Computed values

HSE run on Li2Hg2S3 (I-4m2) finished: ΔEf = -0.7 eV per atom
r²SCAN run on tetragonal Rb3TbF6 (I4/m) finished: ΔEf = -3.5 eV per atom
r²SCAN run on hexagonal KCuP (P-6m2) finished: ΔEf = -0.3 eV per atom
r²SCAN run on tetragonal LiCa2NS (P4/mmm) finished: ΔEf = -1.4 eV per atom
r2SCAN+rVV10 run on La4GeI5 (C2/m) finished: ΔEf = -1.5 eV per atom
r²SCAN run on trigonal Ca5MgTi6O18 (P3) finished: ΔEf = -3.4 eV per atom
r²SCAN run on LuAlF6 (P312) finished: ΔEf = -4.1 eV per atom
vdW-DF3-opt2 run on Hg3NbOF5 (Cm) finished: ΔEf = -2.1 eV per atom
r²SCAN run on trigonal CaMgGa6B2 (P3m1) finished: ΔEf = 0.0 eV per atom
r²SCAN run on MnRu (Pm-3m) finished: ΔEf = -0.1 eV per atom
r²SCAN run on schafarzikite-type MnSb2O4 finished: ΔEf = -1.6 eV per atom
r2SCAN+D3 run on monoclinic yttrium amide (P21/c) finished: ΔEf = -0.7 eV per atom
r2SCAN+rVV10 run on monoclinic NbSbO4Cl2 (Pm) finished: ΔEf = -1.9 eV per atom
r2SCAN+rVV10 run on monoclinic Cu2SiS3 finished: ΔEf = -0.6 eV per atom
r²SCAN run on rhombohedral Cs2Nb3TcO12 (R3m) finished: ΔEf = -2.5 eV per atom
r²SCAN run on hexagonal MgNbN2 (P63/mmc) finished: ΔEf = -1.3 eV per atom